Computed values

fcc Ag (110) on tetragonal ScVO₄ (101) | r²SCAN+rVV10 with HSE06 band edges (remark: this method failed a lab check: a barrier's change between two metals on one substrate) | electron barrier: 0.391 eV | hole barrier: 3.75 eV
tetragonal TiSb₂ (101) on palmierite-type Ba₃V₂O₈ (011̄5) | r²SCAN+rVV10 with HSE06 band edges (remark: this method failed a lab check: a barrier's change between two metals on one substrate) | electron barrier: 0.883 eV | hole barrier: 4.46 eV
monolayer α-In₂Se₃ (tetrahedral In down) contacted by Ti (101̄1) | r²SCAN+rVV10 with HSE06 band edges (remark: the sheet didn't stay whole; this method failed a lab check: a barrier's change between two contacts, against spectra) | electron barrier: 0.481 eV | hole barrier: 1.06 eV
fcc Al (100) on orthorhombic PbCl₂ (100) | r²SCAN+rVV10 with HSE06 band edges (remark: this method failed a lab check: a barrier's change between two metals on one substrate) | electron barrier: 1.42 eV | hole barrier: 2.84 eV
hexagonal NbSe₂ (0001) on rhombohedral LaCuO₂ (112̄0) | r²SCAN+rVV10 with HSE06 band edges (remark: this method failed a lab check: a barrier's change between two metals on one substrate) | electron barrier: 2.98 eV | hole barrier: 0.841 eV
C15 YRh₂ (110) on cubic GeTe (110) | r²SCAN+rVV10 with HSE06 band edges (remark: this method failed a lab check: a barrier's change between two metals on one substrate) | electron barrier: 0.355 eV | hole barrier: -0.0737 eV
Fm-3m Au(111) on Pca21 HfO2(210) | r²SCAN+rVV10 with HSE06 band edges (remark: this method failed a lab check: a barrier's change between two metals on one substrate) | electron barrier: 3.24 eV | hole barrier: 2.81 eV; vs experiment: Au on HfO2: Schottky barrier for electrons 3.7 eV (ALD film on (100) Si, internal photoemission)
Rh(001) on ZrO2(210) (polar orthorhombic hafnia structure) | r²SCAN+rVV10 with HSE06 band edges | electron barrier: 2.29 eV
P-3m1 TiTe2(0001) on F-43m BeS(110) | r²SCAN+rVV10 with HSE06 band edges (remark: this method failed a lab check: a barrier's change between two metals on one substrate) | electron barrier: 1.81 eV | hole barrier: 2.27 eV
Fm-3m Au(100) on P4/nmm AgLaOS(001), fit 2 | r²SCAN+rVV10 with HSE06 band edges (remark: this method failed a lab check: a barrier's change between two metals on one substrate) | electron barrier: 1.89 eV | hole barrier: 0.505 eV
cubic BaNbO₃ (110) on cubic InP (110) | r²SCAN+rVV10 with HSE06 band edges (remark: this method failed a lab check: a barrier's change between two metals on one substrate) | electron barrier: -0.371 eV | hole barrier: 1.75 eV
Al (111)/AlF₃ (011̄2) (rhombohedral trifluoride type) | r²SCAN+rVV10 with HSE06 band edges | electron barrier: 2.44 eV
cubic RuAl (110) on orthorhombic BeSiN₂ (010) | r²SCAN+rVV10 with HSE06 band edges (remark: this method failed a lab check: a barrier's change between two metals on one substrate) | electron barrier: 3.71 eV | hole barrier: 2.80 eV
Au (111)/Li₂O (111) (antifluorite type) | r²SCAN+rVV10 with HSE06 band edges | electron barrier: 5.42 eV
body-centered tetragonal In (110) on orthorhombic InI (111), fit 3 | r²SCAN+rVV10 with HSE06 band edges (remark: this method failed a lab check: a barrier's change between two metals on one substrate) | electron barrier: 0.814 eV | hole barrier: 0.602 eV
ErSi–Ge (110) interface | r²SCAN with HSE06 band edges (remark: 4f levels left out) | electron barrier: 0.435 eV | hole barrier: 0.218 eV
fcc Al (100) on monoclinic AlGa₃N₄ (010) [wurtzite (11-20)], fit 2 | r²SCAN+rVV10 with HSE06 band edges (remark: this method failed a lab check: a barrier's change between two metals on one substrate) | electron barrier: 1.17 eV | hole barrier: 2.56 eV
cubic ScAs (100) on β-ThCl₄ (001), fit 2 | r²SCAN+rVV10 with HSE06 band edges (remark: this method failed a lab check: a barrier's change between two metals on one substrate) | electron barrier: 1.14 eV | hole barrier: 3.94 eV
Fe₅Si₃–Ge (001) interface | r²SCAN with HSE06 band edges | electron barrier: 0.574 eV | hole barrier: 0.0790 eV
tetragonal Zr₅Te₄ (110) on cubic PbTiO₃ (100) | r²SCAN+rVV10 with HSE06 band edges (remark: this method failed a lab check: a barrier's change between two metals on one substrate) | electron barrier: 0.0431 eV | hole barrier: 2.66 eV
δ-Ni₂Si (001) on trirutile Bi₂MgO₆ (101) | r²SCAN+rVV10 with HSE06 band edges (remark: this method failed a lab check: a barrier's change between two metals on one substrate) | electron barrier: -0.739 eV | hole barrier: 1.81 eV
fcc Au (111) on tetragonal KInTe₂ (100) | r²SCAN+rVV10 with HSE06 band edges (remark: this method failed a lab check: a barrier's change between two metals on one substrate) | electron barrier: 0.287 eV | hole barrier: 1.32 eV
hexagonal ScB₂ (112̄0) on tetragonal Ba₄As₂O (001) | r²SCAN+rVV10 with HSE06 band edges (remark: this method failed a lab check: a barrier's change between two metals on one substrate) | electron barrier: -0.185 eV | hole barrier: 1.32 eV
Fm-3m TiN(100) on Pbam PbZrO3(011), fit 2 | r²SCAN+rVV10 with HSE06 band edges (remark: this method failed a lab check: a barrier's change between two metals on one substrate) | electron barrier: 0.407 eV | hole barrier: 3.13 eV
P63/mmc Zr(10-10) on I222 Ag2BaSnS4(010) | r²SCAN+rVV10 with HSE06 band edges (remark: this method failed a lab check: a barrier's change between two metals on one substrate) | electron barrier: 0.461 eV | hole barrier: 0.859 eV
tetragonal CrO₂ (100) on cubic SrSe (100) | r²SCAN+rVV10 with HSE06 band edges (remark: this method failed a lab check: a barrier's change between two metals on one substrate) | electron barrier: 2.78 eV | hole barrier: 0.159 eV
WGe₂–CdTe (001) interface | r²SCAN with HSE06 band edges (remark: this method failed a lab check: a barrier's change between two contacts on one III–V crystal; this method failed a lab check: a barrier's change between two nitrides or other such compounds on Si or Ge) | electron barrier: 0.338 eV | hole barrier: 0.905 eV
cubic ZrRh₃ (100) on γ-Bi₂MoO₆ (110) | r²SCAN+rVV10 with HSE06 band edges (remark: this method failed a lab check: a barrier's change between two metals on one substrate) | electron barrier: 0.300 eV | hole barrier: 2.75 eV
Yb–InP (110) interface | r²SCAN with HSE06 band edges (remark: this method failed a lab check: a barrier's change between two contacts on one III–V crystal; this method failed a lab check: a barrier's change between two nitrides or other such compounds on Si or Ge) | electron barrier: 0.0508 eV | hole barrier: 1.29 eV
W (110)/Al₂O₃ (100) (β-gallia structure) | r²SCAN+rVV10 with HSE06 band edges | electron barrier: 2.36 eV; vs experiment: W on Al2O3: Schottky barrier for electrons 3.9 eV (film, STM hot-electron injection)
Zr–ZnTe (110) interface | r²SCAN with HSE06 band edges (remark: this method failed a lab check: a barrier's change between two contacts on one III–V crystal; this method failed a lab check: a barrier's change between two nitrides or other such compounds on Si or Ge) | electron barrier: 0.838 eV | hole barrier: 1.12 eV
Fm-3m Cu(100) on Fm-3m LiCl(100) | r²SCAN+rVV10 with HSE06 band edges (remark: this method failed a lab check: a barrier's change between two metals on one substrate) | electron barrier: 3.47 eV | hole barrier: 4.42 eV